With PBEsol, we obtain for K$_{2}$TlIn (F$\bar{4}$3m) a volume of 32 Å³ per atom.
With vdW-DF-C09, we obtain for a sheet of HfSnSe4 (C2/m) (2 layers) an electron affinity of 5.3 eV.
With SevenNet-0 (machine-learned potential), we obtain for a neutral Na vacancy (site 3 of 4) in Na6AuCuO4 (Cmmm) (48-atom cell, from the pure elements) a formation energy of 1.9 eV.
Calculations on a neutral tin vacancy in ordered Sn$_{0.25}$Ge$_{0.75}$ (P6$_{3}$mc) (32-atom host supercell) with PBEsol yield a mean outward shift of the defect site's first shell of neighbours of -0.526 Å and a largest shift of a host atom of 0.576 Å.
With rev-vdW-DF2, we obtain for neutral chlorine on the nitrogen site in ReNCl$_{4}$ (I4) (24-atom host supercell) (remark: doubtful: the moment doesn't fit the electron count, so bands are partly filled on this k-mesh) a net spin moment of the cell of 1.691 μB and a largest spin moment on one atom of 0.525 μB.
Calculations on a neutral Ga-on-Mo antisite in Mo2GaC MAX phase (P63/mmc) (32-atom cell, from the pure elements) with PBEsol yield a formation energy of 2.1 eV.
Calculations on ordered Ga$_{0.2}$Al$_{0.2}$In$_{0.6}$Sb (Cm) with PET-OMAD-S (machine-learned potential) yield a shear modulus (Hill average) of 22.74 GPa, a Young's modulus (Hill average) of 58.50 GPa, a highest zone-centre vibration of the computed cell of 298.3 cm⁻¹, an energy of mixing from GaAl4Sb5 and GaIn4Sb5 in the Imm2 structure of 1.848 meV/atom, a Poisson's ratio (Hill average) of 0.286 and a Vickers hardness (empirical estimate) of 3.433 GPa.
With PBE, we obtain for a (001) surface slab of WSi$_{2}$ (ca. 8 Å thick, outermost silicon exchanged for arsenic) a density of states within about 0.2 eV of the Fermi level of 0.733 states/eV per atom.